crystal  case  theory  remark  result
interstitial H in amorphous InGaZnO4 of low density (5.24 g/cm³)  168-atom sample no. 1, Fermi level at the conduction band minimum, against ½H2  HSE06 (relaxed in HSE06)  a learned potential made the glass; not checked against measurements  min. E_f over sites (charge state +1) -0.69 eV; defect formation energy at the lowest-energy site (q = -1, only the hydride counted for q = -1) -0.06 eV; minimum E_form over sites (q = -1, hydroxyl next to 2 trapped electrons) -0.98 eV
oxygen vacancy in amorphous mixed In–Zn oxide, metal ratio In:Zn = 5:1  simulation cell of 174 atoms, sample ID 3, Fermi level at the conduction band bottom, energies vs. ½O₂  HSE06 (relaxed in HSE06)  a learned potential made the glass; not checked against measurements; corrected for the glass's own relaxation  min. E_f over sites (charge state +2) 0.98 eV; min. E_f over sites (charge state 0) 2.18 eV
a-Ga-Zn-O (Ga:Zn = 1:5) containing an H_i defect  simulation cell of 150 atoms, sample ID 6, Fermi level at the conduction band bottom, energies vs. ½H₂  HSE06  a learned potential made the glass; not checked against measurements; corrected for the glass's own relaxation  min. E_f over sites (charge state +1) -0.96 eV
a-In-Ga-O (In:Ga = 1:2) containing an H_i defect  mean over samples, EF = Ec, versus ½H₂  HSE06 (relaxed in HSE06)  a learned potential made the glass; not checked against measurements  min. E_f over sites (charge state +1) -0.82 eV; defect formation energy at the lowest-energy site (q = -1, only the hydride counted for q = -1) 0.57 eV
interstitial H in amorphous In-Ga-Zn oxide (In:Ga:Zn = 4:2:3)  168-atom sample no. 5, Fermi level at the conduction band minimum, against ½H2  HISS  a learned potential made the glass; not checked against measurements; includes a lasting rearrangement of the glass  minimum E_form over sites (q = -1, hydroxyl next to 2 trapped electrons) 0.21 eV
interstitial H in amorphous In-Ga-Zn oxide (In:Ga:Zn = 2:1:3)  162-atom sample no. 5, Fermi level at the conduction band minimum, against ½H2  r2SCAN  a learned potential made the glass; not checked against measurements; the trap may ionise in a larger cell  minimum E_form over sites (q = -1, hydroxyl next to 2 trapped electrons) 0.45 eV
an O vacancy in amorphous In-Ga-Zn oxide (In:Ga:Zn = 1:2:1)  171-atom sample no. 7, Fermi level at the conduction band minimum, against ½O2  DD-PBE0  a learned potential made the glass; not checked against measurements  min. E_f over sites (charge state +2) 3.08 eV; min. E_f over sites (charge state 0) 2.51 eV
interstitial H in amorphous In-Ga-Zn-O with an In:Ga:Zn atomic ratio of 4:1:1  mean over samples, EF = Ec, versus ½H₂  HSE06 (relaxed in HSE06)  a learned potential made the glass; not checked against measurements  min. E_f over sites (charge state +1) -1.40 eV; defect formation energy at the lowest-energy site (q = -1, only the hydride counted for q = -1) 0.69 eV